Relaxed structures from a DFT study of the recoil ejection of AlF from the surface of a rearranged form of amorphous Al2O3 with F, then modified (O replaced by 2 F: 1.8 per nm²)

They can include metastable forms, forms that only their symmetry keeps from distorting, and reference structures, such as a clean host or a free molecule. Many lattices were held, and may come from another functional. Learned potentials proposed many of the starting structures, and made any amorphous part.

A slab (36 Al, 12 F, 6 H and 51 O atoms), relaxed in r2SCAN with the first 52 atoms held:
105
Lattice="10.3634 0 0 -0.0736 10.699 0 0 0 25.5" pbc="T T F"
H 0.559 4.656 2
H 9.607 0.713 2.199
H 5.632 10.403 2.731
O 0.467 5.129 2.828
O 9.748 10.666 2.761
H 9.216 6.821 3.071
O 5.081 10.394 3.52
H 5.85 3.325 3.611
H 1.074 0.032 3.696
O 8.667 6.339 3.703
O 9.895 2.857 3.856
O 7.309 9.059 3.923
O 7.394 1.112 4.008
O 5.21 2.731 4.013
O 2.407 3.369 4.13
Al 9.449 4.684 4.081
Al 1.776 5.05 4.104
O 2.843 6.349 4.106
Al 8.641 10.293 4.097
O 1.708 0.529 4.281
Al 1.059 2.227 4.485
Al 5.694 1.061 4.626
O 7.882 4.029 4.639
O 9.609 8.793 4.656
Al 8.473 2.212 4.85
Al 5.698 9.097 4.78
Al 8.071 7.672 4.858
O 3.776 9.044 5.201
Al 3.864 3.176 5.336
O 0.419 4.942 5.326
O 9.387 0.712 5.424
Al 3.141 7.388 5.432
O 4.031 1.361 5.509
O 6.329 7.542 5.528
Al 2.936 10.63 5.5
O 5.972 10.427 5.972
Al 6.879 4.149 6.114
O 0.801 2.328 6.245
O 5.134 4.168 6.174
Al 10.305 8.272 6.16
O 1.593 7.613 6.329
O 9.011 7.104 6.36
O 7.605 2.534 6.503
O 2.728 4.054 6.619
Al 0.226 0.58 6.739
O 4.096 6.629 6.674
Al 0.954 4.024 6.782
O 1.936 10.629 6.955
O 7.274 5.504 7.122
Al 5.875 6.843 7.183
O 9.971 9.604 7.252
Al 4.009 4.947 7.604
Al 8.885 5.943 7.682
Al 5.832 10.148 7.698
O 10.082 4.636 7.881
Al 8.179 1.8 7.994
Al 1.984 7.23 8.054
O 6.365 8.432 8.169
O 9.835 1.255 8.274
F 4.373 3.248 8.38
O 4.404 10.64 8.528
O 7.022 0.605 8.585
O 2.481 5.623 8.563
O 5.208 5.795 8.66
O 0.295 7.443 8.69
Al 2.649 10.394 8.676
Al 10.087 9.157 8.917
F 8.247 3.183 9.029
O 2.736 8.531 8.985
O 2.444 1.386 9.422
O 8.653 5.864 9.5
F 0.646 3.1 9.638
O 0.897 10.23 9.592
Al 0.66 1.286 9.698
Al 9.745 4.336 9.733
Al 3.721 2.491 9.789
Al 7.035 8.42 9.878
O 8.811 8.539 9.949
Al 6.277 0.691 10.23
Al 2.324 5.255 10.314
Al 5.091 5.967 10.403
Al 9.958 6.985 10.401
O 0.602 5.468 10.536
O 5.196 2.007 10.646
O 3.318 3.911 10.67
O 6.539 6.967 10.683
O 6.202 9.717 10.73
Al 2.756 8.22 10.76
O 3.45 6.576 10.883
F 7.749 1.288 11.026
Al 7.644 5.517 11.074
F 10.096 1.548 11.172
F 1.021 7.929 11.174
O 8.749 4.03 11.256
O 6.02 4.701 11.285
O 3.535 9.441 11.587
F 8.891 6.62 11.844
Al 5.429 3.192 12.012
Al 8.651 2.466 12.079
Al 5.119 9.581 12.22
F 6.976 2.781 12.744
F 5.556 0.442 12.752
F 4.348 3.274 13.246
F 5.645 8.332 13.174
F 9.359 2.175 13.538
